Simulation summary

| crystal | space group | system | method | remark | surface energy [J/m2] |
|---|---|---|---|---|---|
| orthorhombic Ba3Cu2ScInO5Te2 | Cmce | (021) surface plane | r2SCAN meta-GGA | may be polar | 0.75 |
| cubic In3AlP4 | P-43m | (110) surface plane | r2SCAN meta-GGA | - | 0.79 |
| tetragonal ScHf5Pd16Si7 | I4mm | (213) surface plane | r2SCAN meta-GGA | - | 1.80 |
| triclinic MgTi3O7 | P-1 | (011) surface plane | r2SCAN meta-GGA | - | 0.98 |
| orthorhombic Cu2GeSeS2 | Imm2 | (011) surface plane | r2SCAN meta-GGA | - | 0.41 |
| tetragonal NiIr3 | I4/mmm | (110) surface plane | r2SCAN meta-GGA | - | 2.76 |
| monoclinic Sc2GeO5 | C2/c | (310) surface plane | r2SCAN meta-GGA | - | 1.15 |
| Pa3As4 | I-43d | (321) surface | r2SCAN meta-GGA | - | 1.18 |